{"compound": "yttrium(III) fluoride (YF3)", "space_group": "P63/mmc", "method": "HSE", "calculated least direct gap [eV]": 7.15}
{"compound": "RaLuCuSe3", "space_group": "Cmcm", "method": "DD-r²SCANH with spin-orbit coupling", "excess of the least direct gap over the band gap by DD-r2SCANH [eV]": 0.27}
{"compound": "Tl3BSe3", "space_group": "P21/m", "method": "r²SCAN+rVV10", "energy of formation [eV per atom]": -0.38}
{"compound": "Ca2Ni3Cu", "space_group": "R-3m", "system": "element: H", "method": "r²SCAN", "mean binding energy of H in the voids [eV per atom]": 0.51, "swelling on filling with H [%]": 13.4, "H atoms taken up per formula unit": 3, "energy above rivals once filled with H [meV per atom]": 122, "volume that each H atom adds [Å³]": 4.1}
{"compound": "CdTeF6", "space_group": "R-3", "method": "r²SCAN", "density [g/cm³]": 4.50, "energy above competing phases [meV/atom]": 107, "cohesive energy [eV/atom]": 3.30}
{"compound": "CaGaGe", "space_group": "P63/mmc", "method": "r²SCAN", "shear modulus [GPa]": 39, "Young's modulus [GPa]": 94}
{"compound": "PdB2S4", "space_group": "I4/m", "method": "r²SCAN+rVV10", "net moment [μB per atom]": 0.00}
{"compound": "K3OCl", "space_group": "R-3c", "method": "HSE", "calculated least direct gap [eV]": 2.36}